vitreous GeSe, reaction Ge-Se + H2O → Ge-OH + H-Se of one molecule with one Ge-Se bond, at one 2.47 Å bond picked as typical, with the attacked Ge bonded to 2 Se and 2 Ge, and the leaving Se to 3 Ge at angles of 111° and 116° to the bond
functional: r2SCAN on r2SCAN+rVV10 geometries
remark: the same calculation in r2SCAN+rVV10 missed its lab check on reaction energies; a learned potential made the glass
product-state energy with the free molecule plus empty glass as the zero of energy (negative = more stable): 1.21 eV

rutile GeO2 (P42/mnm), Co on Ge's site, charge -2, spin 3/2, about D2h symmetry, nucleus: O with 3 Ge at 1.86 to 1.90 Å, 4.38 Å from the atom with the most spin, mean of 2 alike
functional: r2SCAN on HSE06 geometries
remark: in a test radical the isotropic part was over 25% off the all-electron value
isotropic hyperfine interaction with the oxygen-17 nucleus: -4.04 MHz
anisotropic part b of the ¹⁷O hyperfine interaction (A∥ = a_iso + 2b): -0.26 MHz